Calculated properties

| formula | symmetry | theory | result |
|---|---|---|---|
| K<sub>2</sub>MgThTe<sub>4</sub> | P2/m | r2SCAN+SOC | valence-band spin-splitting energy 0.00 meV; k-linear spin-splitting coefficient of the valence band 0.00 eV Å; spin splitting of the conduction band 0.00 meV; spin-splitting parameter α of the conduction band 0.00 eV Å |
| K<sub>8</sub>OBr<sub>3</sub>Cl<sub>3</sub> | R-3m | r2SCAN+SOC | valence-band spin-splitting energy 0.00 meV; k-linear spin-splitting coefficient of the valence band 0.00 eV Å; spin splitting of the conduction band 0.00 meV; spin-splitting parameter α of the conduction band 0.00 eV Å |
| SrY<sub>2</sub>Si<sub>2</sub>S<sub>8</sub> | Cc | r2SCAN+SOC | valence-band spin-splitting energy 16 meV; k-linear spin-splitting coefficient of the valence band 0.08 eV Å; spin splitting of the conduction band 15 meV |
| C5H3AgN6 | P21/c | r2SCAN+SOC | valence-band spin-splitting energy 0.00 meV; k-linear spin-splitting coefficient of the valence band 0.00 eV Å; spin splitting of the conduction band 0.00 meV; spin-splitting parameter α of the conduction band 0.00 eV Å |